Computed values

| crystal | space group | method | computed band gap [eV] |
|---|---|---|---|
| carbon subsulfide | Cmce, No. 64 | r²SCANh | 2.8 |
| RbBr2 | C2/m, No. 12 | B1WC | 2.9 |